Calculated properties

tetragonal ScNbRuFe [P4mm, #99] was studied in r2SCAN meta-GGA (remark: doubtful: it includes the strain energy of another functional's geometry), where its heat of formation equals -0.28 eV/atom.

Within DFT (PBEsol), monoclinic TiPtSiGe [P2$_{1}$, #4] (periodic 2/2 multilayer) is found to have a heat of formation of -0.60 eV/atom.

Within DFT (PBE), monoclinic Pt$_{2}$NiPdGe$_{4}$ [P2$_{1}$, #4] (periodic 2/2 multilayer) is found to have a heat of formation of -0.42 eV/atom.

CoPdSbAs [Pmm2] was studied in PET-OMat-S (machine-learned potential), where its heat of formation equals -0.23 eV/atom.

TiSnSi2Ge4 [P2221] (2 + 2 superlattice) was studied in DFT (PBE), where its heat of formation equals 0.20 eV/atom.

orthorhombic Cd$_{3}$SSe$_{2}$ [Imm2, #44] was studied in RPBE (remark: doubtful: it includes the strain energy of another functional's geometry), where its heat of formation equals -0.60 eV/atom.

Within SevenNet-l3i5 (machine-learned potential), orthorhombic ZrSnHf$_{2}$O$_{8}$ [Cmmm, #65] (periodic 1/1 multilayer) is found to have a heat of formation of -2.99 eV/atom.

monoclinic Cs$_{4}$LiAgBi$_{2}$ [C2/m, #12] (periodic 1/1 multilayer) was studied in MS2 (remark: doubtful: it includes the strain energy of another functional's geometry), where its heat of formation equals -0.37 eV/atom.

trigonal Sn$_{4}$S$_{4}$Se$_{3}$Te [P3m1, #156] was studied in PBE+D3(BJ), where its heat of formation equals -0.41 eV/atom.

Bi2ScFeO6 [R3] (1 + 1 superlattice) was studied in r2SCAN meta-GGA (remark: doubtful: it includes the strain energy of another functional's geometry), where its heat of formation equals -2.02 eV/atom.

Within MACE-MPA-0 (machine-learned potential), orthorhombic HfVAl$_{2}$Sb$_{2}$ [F222, #22] is found to have a heat of formation of -0.10 eV/atom.

rhombohedral WSTe [R3m, #160] was studied in r2SCAN+rVV10 (remark: doubtful: it includes the strain energy of another functional's geometry), where its heat of formation equals -0.45 eV/atom.